DFT results

1. strontium magnesium fluoride (SrMgF4) in P2_1/c: r²SCAN average QTAIM atomic volume of Sr 16.6 Å^3, average QTAIM atomic volume of Mg 4.5 Å^3, average QTAIM atomic volume of F 14.9 Å^3
2. FeSn2F6 in P-1: HSE largest unsigned sphere-projected magnetic moment among iron sites 3.47 Bohr magnetons
3. Hg3(SO4)2(OH)2·H2O in C2/c: r²SCAN+rVV10 electron effective mass along b 0.40 m₀, effective mass of electrons at an angle of 19° to the crystallographic c axis 0.58 m₀, effective mass of electrons at an angle of 19° to the normal of the (100) plane 0.63 m₀
4. Na3Sr2TaO6 in C2/m: r²SCAN shifted to the HSE06 gap zero-frequency electronic refractive index 1.81, optical permittivity ε_opt 3.28, optical constant n at 589 nm 1.84, long-wavelength Δn 0.051, birefringence Δn at 589 nm 0.054, V-number 35
5. HfZrFe2 in Fm-3m: r²SCAN with spin–orbit coupling magnetic anisotropy energy density 2.52 MJ/m³, E_MCA 0.50 meV per magnetic atom
6. Rb2KAlP2 in Ibam: r²SCAN+rVV10 per-atom electron population of the occupied Rb(4p) states 6.0, occupied Rb 4p band centre relative to the VBM -12.21 eV, per-atom electron population of the occupied K(3p) states 6.0, occupied K 3p band centre relative to the VBM -14.75 eV, per-atom electron population of the occupied Al(3p) states 1.9, per-atom electron population of the occupied P(3p) states 4.5
7. SrY2Pt9 in R-3m: r²SCAN average interband contribution to Im(ε) in the 800–2500 nm range 44
8. C11H11BrO2 in P-1: r²SCAN+rVV10 mean atoms-in-molecules (AIM) charge on C 0.16 e, mean atoms-in-molecules (AIM) charge on H 0.07 e, mean atoms-in-molecules (AIM) charge on O -1.20 e, mean atoms-in-molecules (AIM) charge on Br -0.20 e
9. CaY3Ru2 in P4/mmm: r²SCAN formation energy -0.25 eV atom⁻¹
10. Ca6Au2NS in P2_1/c: r²SCAN+rVV10 g(EF) 0.63 per eV per atom
11. TlMgMnCl6 in P-3: r²SCAN+U+rVV10 shifted to the HSE06 gap ordinary-ray index of refraction at a wavelength of 589 nm 1.69, refractive index n in the crystallographic c direction at λ = 589 nm 2.52
12. Y2Pd4GaAl3 in P-4m2: r²SCAN average QTAIM atomic volume of Y 16.1 Å^3, average QTAIM atomic volume of Pd 27.0 Å^3, average QTAIM atomic volume of Ga 16.3 Å^3, average QTAIM atomic volume of Al 9.0 Å^3
13. La8Y2In in C2/m: r²SCAN formation energy -0.11 eV atom⁻¹
14. AuSn4Se2S in P2/m: r²SCAN+rVV10 resistivity–mean free path product along the worst axis 22.2 ×10⁻¹⁶ Ω m²
15. LaScAu in P4/nmm: r²SCAN spectral position of the reflectivity minimum 420 nm, R at the reflectance dip 43 %
16. Hf6RuAs2 in P-62m: r²SCAN resistivity–mean free path product along the worst axis 33.6 ×10⁻¹⁶ Ω m²
17. Si2O3(OH)2 in C2: r²SCAN+rVV10 per-atom electron population of the occupied H(1s) states 0.3, occupied H 1s band centre relative to the VBM -6.12 eV, per-atom electron population of the occupied Si(3p) states 0.9, occupied Si 3p band centre relative to the VBM -4.45 eV, per-atom electron population of the occupied O(2p) states 5.2, occupied O 2p band centre relative to the VBM -2.65 eV
18. ScNi4P2 in P4_2/mnm: r²SCAN 3d-projected local density of states at the Fermi level per eV per scandium atom 0.70, 3d-projected local density of states at the Fermi level per eV per nickel atom 0.76, 3p-projected local density of states at the Fermi level per eV per phosphorus atom 0.37
19. BaSrAs4 in Pm: r²SCAN+rVV10 5d-projected local density of states at the Fermi level per eV per barium atom 0.039, 4d-projected local density of states at the Fermi level per eV per strontium atom 0.026, 4s-projected local density of states at the Fermi level per eV per arsenic atom 0.008, 4p-projected local density of states at the Fermi level per eV per arsenic atom 0.067
20. Au5Sb in P-62m, Sb-121 Mossbauer data: r²SCAN Sb isomer shift δ (vs. InSb) -3.84 mm/s, e²qQ for Sb 2.24 mm/s, electric field gradient (EFG) Vzz at antimony nuclei -5.11 ×10²¹ V/m², electric field gradient asymmetry η at the antimony nucleus 0.00
21. Ca2H3Br in P-3m1: r²SCAN per-atom electron population of the occupied H(1s) states 1.7, occupied H 1s band centre relative to the VBM -3.71 eV, per-atom electron population of the occupied Br(4p) states 5.7, occupied Br 4p band centre relative to the VBM -5.07 eV
22. RbPuTe2 in R-3m: r²SCAN+rVV10 shifted to the HSE06 gap ordinary-ray index of refraction at a wavelength of 589 nm 2.93, refractive index n in the crystallographic c direction at λ = 589 nm 2.36
23. Ba6RhP2I3 in C2/m: HSE computed energy band gap 1.92 eV
24. NaLi2Sb in Fm-3m: r²SCAN mean atomic volume 19.7 Å³/atom
25. C20H28MgNa2O26 in C2/m: r²SCAN+rVV10 modulus of rigidity 7.5 GPa, E-modulus 20.2 GPa, Poisson coefficient 0.36, mass density 1.77 g cm⁻³, incompressibility K 18.4 GPa, AU 27
26. TiIr in P4/mmm: r²SCAN resistivity–mean free path product along the worst axis 8.00 ×10⁻¹⁶ Ω m²
27. Fe3Co in Cmme: r²SCAN saturation magnetic polarisation Js 2.50 T, spin polarization at EF -57 % [lab value: Fe3Co (phase not stated): saturation magnetisation 2.504 T (298 K)]
28. CaFe3(CO3)4 in R3: r²SCAN+U mean atomic volume 10.6 Å³/atom
29. MgZr3N in C2/m: r²SCAN nearest-neighbour bond length d(Zr–N) 2.19 angstrom, Mg–Mg nearest-neighbor distance 2.87 angstrom
30. LiZnGe in P-6m2: r²SCAN average interband contribution to Im(ε) in the 800–2500 nm range 13
31. LaMg7Zn5 in Imm2: r²SCAN g(EF) 0.27 per eV per atom
32. KNa2Sb in Fm-3m: HSE computed energy band gap 1.50 eV [lab value: band gap 1.0 eV]